Calculations on Ba1 Cd2 Se5 Zn2 [P4̄m2, No. 115] (wavelength: 355, thickness: 2000, diameter: 80, bias: 5, gap: HSE06, bands: semilocal) with a photodiode's simulation (drift-diffusion, with HSE06's gap and AMSET on r2SCAN's bands) yield a photodiode bandwidth of 6.63 GHz, a quantum efficiency at 355 nm of 100 %, a bandwidth-efficiency product of 6.63 GHz and a saturation current density of 495.6 A/cm².
Calculations on the Be1 Cu2 Sn1 Te4(213) surface [I4̄, No. 82] with r2SCAN+rVV10 (remark: may be polar) yield a surface energy of 0.56 J/m².
Calculations on Cs2TlGaTe4 [C2/c] with r2SCAN yield a volume of 43.1 Å³ per atom.
Calculations on Ag6 Si1 Zn1 [P6̄m2, No. 187] with r2SCAN, quasi-harmonic to first order yield a mean linear thermal expansion at 300 K by r2SCAN of 25.4 10⁻⁶/K, a mean Grüneisen parameter at 300 K by r2SCAN of 3.10 and a thermal pressure coefficient at 300 K by r2SCAN of 7.58 MPa/K.
With r2SCAN+U, we obtain for the (10-14) surface of AlCr(BO3)2 [R-3] a surface energy of 1.13 J/m².
With r2SCAN+rVV10, we obtain for I2 La2 Te1 [R3̄m, No. 166] a theoretical band gap of 0.00 eV.
Calculations on Be2 Hf1 O4 [C222, No. 21] with r2SCAN yield a magnetic moment of 0.00 μB per atom.
With r2SCAN+rVV10, we obtain for Nd1 Sc1 Te6 [Pmmn, No. 59] a width of the hyperbolic range of photon energy of 1.65 eV, a chroma C* of 6, a lightness L* of 73, a redness a* of 5, a yellowness b* of 4 and a least plasma energy over polarisations of 0.50 eV.
Calculations on the Au1 Lu1 O2(011̄2) surface [R3̄m, No. 166] with r2SCAN yield an ionization energy of 5.23 eV.
With r2SCAN, we obtain for As1 Bi3 Ga3 In1 [R3m, No. 160] a magnetic moment of 0.00 μB per atom.
Calculations on Ir3 Si2 [P3̄m1, No. 164] with r2SCAN yield a formation energy of -0.68 eV per atom.
With r2SCAN's bands fitted to HSE06's (with spin-orbit coupling), we obtain for LiAuGa2Te4 [I-42m] (temperature: 600, bands: hse06, carriers: electrons, doping: 19) a band gap of the bands used, in HSE06 with spin-orbit coupling of 0.73 eV.
With r2SCANh, we obtain for O6 Ta2 Zn1 [R3, No. 146] a static dielectric constant of 50.7. In experiments on O6 Ta2 Zn1 (Pbcn), the static permittivity is 38 (ceramic, microwave frequency).
With r2SCAN, we obtain for the (101̄0) facet of cinnabar (HgS) an ionization energy of 6.10 eV. Experimentally, HgS (phase not stated) has an ionisation energy of 5.9 eV (photoelectric threshold).
Calculations on CsLi3Mg3Bi2Se2 [I-4m2] with r2SCAN+rVV10 yield a shear modulus of 17 GPa and a Young's modulus of 42 GPa.
Calculations on TiVO3 [R-3] with r2SCAN+U with independent particles and r2SCAN+U's gap yield a spread of the onset of absorption between polarisations of 0.00 eV, an electronic permittivity by independent particles of 9.43, an absorption coefficient at 589 nm of 33.03 per μm and a limiting solar efficiency of a film 30 nm thick of 17.7 %.